DFT results

[HSE06 hybrid DFT] SnNiNb [P63/mmc], Sb_{Sn} defect, 1 in every 12 substituted: substitutional energy = -0.06 eV
[DFT (PBEsol)] zinc-blende AlAs [F-43m], neutral Al-on-As antisite, 54-atom cell, Al-rich (remark: doubtful): formation enthalpy = 2.78 eV
[r2SCAN meta-GGA] AlMoTaTi(1 1 0) slab [P4mm], film thickness 11.5 Å: work function = 4.81 eV
[vdW-DF-cx] NiPdIr2(11-20) slab [R-3m], film thickness 8.1 Å: calculated bandgap energy = 0.00 eV
[r2SCAN meta-GGA] Cu4CsS3 [P4/mmm], neutral V_{Cu} defect, supercell size: 32 atoms: N(E) within ~0.4 eV of EF = 0.557 states/eV per atom
[r2SCAN meta-GGA] GaZrSe [P4/nmm]: volume per atom = 19.4 Å³ per atom
[SCAN+rVV10] Sb2SSeTe [Cm], 2D sheet, 2-layer-thick film (remark: doubtful): VBM depth below vacuum = 5.55 eV
[DFT (PBEsol)] FeRh4 [I4/mmm], (001) surface, 9.2 Å film (remark: not the ground state): E_surf = 2.95 J/m²
[r2SCAN meta-GGA] Co3Si [P63/mmc], Pb_{Co} defect, 1 in every 18 substituted: substitutional energy = 3.82 eV
[PET-OMAD-S (machine-learned potential)] Rh3Mg2Si(0 1 0) slab [Cmmm], film thickness 6.3 Å: E_surf = 1.85 J/m²
[r2SCAN meta-GGA] Mg3SrBa4Si4 [Pm]: Voigt–Reuss–Hill shear modulus = 17.28 GPa, Hill-averaged Young's modulus = 43.55 GPa, ΔE_mix vs. Pnma BaSrSi and Pnma BaMgSi = 22.19 meV atom⁻¹, Hill-averaged Poisson ratio = 0.260, polycrystalline P-wave velocity = 3.754 km/s, shear sound speed (polycrystalline) = 2.138 km/s
[r²SCAN+D4] AlGa4In2Sb7 [Imm2], neutral V_{Sb} defect (next to 1 Al and 3 Ga), relative to the pure elements, supercell of 28 atoms (remark: doubtful: it includes the strain energy of another functional's geometry): formation enthalpy = 3.29 eV
[mTASK] AgCl(1 0 0) slab [P42/mnm], film thickness 3.5 Å: VBM depth below vacuum = 5.13 eV; vs experimental value: AgCl (Fm-3m): ionisation energy 7.55 eV (UPS)
[HSE06 hybrid DFT] Ca6S5 [C2/m]: volume per atom = 25.0 Å³ per atom
[HSE06 hybrid DFT] Hg2MgTe3(1 0 0) slab [Cmc21], film thickness 13.7 Å: E_surf = 0.09 J/m²
[DFT (PBEsol)] Cu3Ta4 [P6/mmm], neutral V_{Ta} defect (14-fold site), supercell size: 28 atoms: N(E) within ~0.4 eV of EF = 0.813 states/eV per atom